Computed values

With DFT-HSE06, we obtain for a $\mathrm{In_{Ga}}$-$\mathrm{S_{O}}$ pair in monoclinic Ga$_2$O$_3$ (charge +1, spin 1/2, on the O site with 3 Ga at a mean 1.91 Å and the Ga site with 6 O at a mean 2.00 Å, about C1 symmetry, nucleus: Ga with 4 O at 1.81 to 1.89 Å, 2.88 Å from the atom with the most spin) (remark: this charge is never the stable one; the isotropic part lacks core polarization) a principal ⁶⁹Ga hyperfine value (smallest in size) of -39.7 MHz, a principal ⁶⁹Ga hyperfine value (middle in size) of -40.2 MHz and a principal ⁶⁹Ga hyperfine value (largest in size) of -43.4 MHz. With DFT-HSE06, we obtain for a $\mathrm{Fe_{Ga}}$-$\mathrm{Sn_{Ga}}$ pair in GaN (charge +1, spin 5/2, about Cs symmetry, nucleus: Ga with 4 N at 1.92 to 1.97 Å, 3.23 Å from the atom with the most spin, mean of 2 alike) (remark: the isotropic part lacks core polarization) a principal ⁶⁹Ga hyperfine value (smallest in size) of 5.55 MHz, a principal ⁶⁹Ga hyperfine value (middle in size) of 6.27 MHz and a principal ⁶⁹Ga hyperfine value (largest in size) of 9.12 MHz.